First-principles data

[r²SCAN + transition-state theory with a kT/h prefactor] ordinary Zn-O bond in the near-interface region of a-SiO2 on a-InGaZnO4, model 2, 0.1 Å into the amorphous SiO2 from interface 1, total charge 0, reaction: Zn-O + HF → Zn-F + H-O (remark: one path at one site in one model; may include a change elsewhere in the stack; not checked against measurements): log10 of the zero-point-corrected forward rate per second (at 125 °C) = 7.5, log10 of the zero-point-corrected forward rate per second (at 400 °C) = 9.9, log10 of the zero-point-corrected reverse rate per second (at 125 °C) = 1.1, log10 of the zero-point-corrected reverse rate per second (at 400 °C) = 6.1
[RPBE + transition-state theory with a kT/h prefactor] Si dangling bond (backed by two Si and one O) near the interface of SiO2 on Si(001) (model 3), 0.7 Å into the Si from interface 2, total charge 0, reaction: Si-H → H in one of that atom's back bonds (remark: one path at one site in one model; the same calculation in HSE06 missed its lab check): log10 of the zero-point-corrected forward rate per second (at 125 °C) = -8.7, log10 of the zero-point-corrected forward rate per second (at 400 °C) = 0.4
[HSE06 + transition-state theory with a kT/h prefactor] a regular O atom near the interface of amorphous HfO2 on amorphous InGa3Zn2O8, 2.5 Å into the amorphous InGa3Zn2O8 from interface 1, total charge +1, reaction: O-H → H on another O, sought towards the channel's middle (remark: one path at one site in one model; not checked against measurements): log10 of the zero-point-corrected forward rate per second (at 125 °C) = 9.6, log10 of the zero-point-corrected forward rate per second (at 400 °C) = 11.2, log10 of the zero-point-corrected reverse rate per second (at 125 °C) = -3.2, log10 of the zero-point-corrected reverse rate per second (at 400 °C) = 3.6
[r²SCAN + transition-state theory with a kT/h prefactor] an O vacancy near the interface of amorphous HfO2 on amorphous Al2O3, 0.1 Å into the amorphous Al2O3 from interface 1, total charge 0, reaction: the O vacancy + H2 → 2 H on its cations (remark: one path at one site in one model; more than one step, with one saddle converged; a lower spin state wasn't relaxed; not checked against measurements): log10 of the zero-point-corrected forward rate per second (at 125 °C) = 1.2, log10 of the zero-point-corrected forward rate per second (at 400 °C) = 6.2, log10 of the zero-point-corrected reverse rate per second (at 125 °C) = -13.5, log10 of the zero-point-corrected reverse rate per second (at 400 °C) = -2.5